Computed values

an O vacancy with added 2 H near the interface of SiO2 on Si(001) (model 2), 0.2 Å into the amorphous SiO2 from interface 1 / HSE06 hybrid DFT (remark: one site in one model; not checked against measurements) / passivation reaction energy referenced to molecular H2 (EF at Si mid-gap, negative = exothermic): -1.12 eV
Si on Ga's site with added H near the interface of pseudomorphic Al0.25Ga0.75N on GaN(0001), 3.6 Å into the GaN from its (0001) gallium-face interface with Al0.25Ga0.75N (interface 1) / HISS (remark: one site in one model; the passivant doesn't stay bonded at the defect; not checked against measurements) / passivation reaction energy Er (products minus reactants) using H2 molecules as the reference, with the Fermi level halfway between the GaN band edges: 1.19 eV
F on N's site with added H near the interface of Al2O3 on GaN(0001), 6.2 Å into the GaN from its (0001) gallium-face interface with Al2O3 (interface 1) / HISS (remark: one site in one model; not checked against measurements) / passivation reaction energy Er (products minus reactants) using H2 molecules as the reference, with the Fermi level halfway between the GaN band edges: 0.81 eV
O vacancy with added 2 H near the interface of Hf0.5Zr0.5O2/SiO2 on Si(001), 0.1 Å into the amorphous SiO2 from interface 2, the first interface of SiO2 with Hf0.5Zr0.5O2 / HSE06 hybrid DFT (remark: one site in one model; not checked against measurements) / passivation reaction energy referenced to molecular H2 (EF at Si mid-gap, negative = exothermic): -0.59 eV
H-decorated V_N near the interface between Si3N4 and the polar GaN surfaces, 6.0 Å into the GaN from its (000-1) nitrogen-face interface with Si3N4 (interface 2) / r2SCAN meta-GGA (remark: one site in one model; the passivant doesn't stay bonded at the defect; not checked against measurements) / passivation reaction energy Er (products minus reactants) using H2 molecules as the reference, with the Fermi level halfway between the GaN band edges: 0.38 eV
H-decorated As vacancy near the Al2O3 interface on the As-terminated In0.5Ga0.5As(001) surface, 1.1 Å into the In0.5Ga0.5As from its upper (001) interface with Al2O3, arsenic-terminated (interface 1) / HSE06 hybrid DFT (remark: one site in one model; not checked against measurements) / passivation reaction energy Er (products minus reactants) using H2 molecules as the reference, with the Fermi level halfway between the In0.5Ga0.5As band edges: -0.58 eV
(V_O + H) complex near the SiO2/Si0.75Ge0.25(001) interface with Si0.75Ge0.25 coherently strained to Si, 5.6 Å from interface 1 on the amorphous SiO2 side / r2SCAN meta-GGA (remark: one site in one model; not checked against measurements) / passivation reaction energy Er (products minus reactants) using H2 molecules as the reference, with the Fermi level halfway between the Si0.75Ge0.25 band edges: 0.52 eV
Si dangling bond with three N back-bonds plus an added H atom near the interface between Si3N4 and the polar faces of Al0.25Ga0.75N, interface 2 between Al0.25Ga0.75N (N face, (000-1)) and amorphous Si3N4, 1.0 Å into the Si3N4 / HISS (remark: one site in one model; a lower structure may be missing; not checked against measurements) / passivation reaction energy Er (products minus reactants) using H2 molecules as the reference, with the Fermi level halfway between the Al0.25Ga0.75N band edges: -0.49 eV
Si on Ga's site with added H near the interface of amorphous Al2O3 on β-Ga2O3(-201), 2.3 Å into the β-Ga2O3 from interface 1 / HISS (remark: one site in one model; its depth differs with its charge; not checked against measurements) / passivation reaction energy (negative if exothermic) exchanging atoms with H2 molecules (Fermi level at mid-gap of β-Ga2O3): -1.12 eV
substitutional N on an O site with added H near the amorphous HfO2/amorphous In3GaZn2O8 interface, 2.6 Å from interface 1 on the amorphous In3GaZn2O8 side / r2SCAN meta-GGA (remark: one site in one model; includes a wider rearrangement of the stack; its depth differs with its charge; the passivant doesn't stay bonded at the defect; a nearby site is lower; a lower state of another sort isn't counted; not checked against measurements) / passivation reaction energy referenced to H2 molecules, with the Fermi level at mid-gap of amorphous In3GaZn2O8 (negative = exothermic): -1.00 eV
N on C's site with added H near the interface of nitrided SiO2 on the polar faces of 4H-SiC, 3.8 Å from interface 1 into the 4H-SiC, Si-face (0001) 4H-SiC in contact with nitrided SiO2 / HISS (remark: one site in one model; not checked against measurements) / energy of the passivation reaction with atoms taken from or returned to H2 molecules, for a Fermi level in the middle of the 4H-SiC band gap (negative when exothermic): 1.91 eV
substitutional W on an Zn site with added H near the amorphous Al2O3/amorphous InGaZn4O7 interface, 0.0 Å from interface 1 on the amorphous Al2O3 side / HSE06 hybrid DFT (remark: one site in one model; the passivant doesn't stay bonded at the defect; its depth differs with its charge; not checked against measurements) / passivation reaction energy referenced to H2 molecules, with the Fermi level at mid-gap of amorphous InGaZn4O7 (negative = exothermic): -0.99 eV
C on O's site with added H near the interface of amorphous Al2O3 on amorphous InGaZnO4, 6.3 Å into the amorphous InGaZnO4 from interface 2 / HSE06 hybrid DFT (remark: one site in one model; the defect moves or rebonds away from this site; an unsure charge correction; its depth differs with its charge; the passivant doesn't stay bonded at the defect; not checked against measurements) / passivation reaction energy referenced to H2 molecules, with the Fermi level at mid-gap of amorphous InGaZnO4 (negative = exothermic): -1.26 eV
Zn on In's site with added H near the interface of amorphous HfO2 on amorphous In2O3, 3.1 Å into the amorphous In2O3 from interface 1 / r2SCAN meta-GGA (remark: one site in one model; includes a wider rearrangement of the stack; its depth differs with its charge; not checked against measurements) / passivation reaction energy referenced to H2 molecules, with the Fermi level at mid-gap of amorphous In2O3 (negative = exothermic): -2.53 eV
N_2O≡Si• dangling bond with added H, near the Si2N2O/Si(001) interface, 3.4 Å from interface 2 on the amorphous Si2N2O side / r2SCAN meta-GGA (remark: one site in one model; a lower structure may be missing; not checked against measurements) / passivation reaction energy referenced to molecular H2 (EF at Si mid-gap, negative = exothermic): -0.38 eV
V_N–H complex near the Al2SiO5/GaN(0001) interface, 1.5 Å into the GaN from its (0001) gallium-face interface with Al2SiO5 (interface 1) / r2SCAN meta-GGA (remark: one site in one model; the defect moves or rebonds away from this site; includes a wider rearrangement of the stack; the passivant doesn't stay bonded at the defect; its depth differs with its charge; not checked against measurements) / passivation reaction energy Er (products minus reactants) using H2 molecules as the reference, with the Fermi level halfway between the GaN band edges: 0.65 eV